| compound | symmetry | case | theory | z − z$_{bulk}$ (z along the outward normal of the vicinal surface) [angstrom] | average change from bulk in the lengths of bonds to neighboring atoms [%] | centre of the occupied d band (ε$_{d}$ − E$_{F}$) [eV] |
|---|---|---|---|---|---|---|
| RuAl | Pm$\bar{3}$m | step running along the [1$\bar{1}$0] direction on the (110) facet, unreconstructed single-layer step, vicinal (3 3 $\bar{1}$) surface, terrace width 8.9 Å, second most stable edge termination in PBEsol at mid-range chemical potentials, lowest-coordinated atom Ru (CN 7), deficit of 0.5 Al atoms per period relative to bulk and terraces, averaged over Ru atoms with CN 10 (cutoff 3.09 Å) | PBEsol | -0.03 | -1.1 | -1.96 |